First-principles data

Compound, Space group, Theory, ρ [g/cc], Energy above the convex hull of competing phases [meV/atom], Atomization energy per atom [eV per atom]
ZnSn(BO3)2, No. 148, DFT-r2SCAN, 5.20, 12, 5.61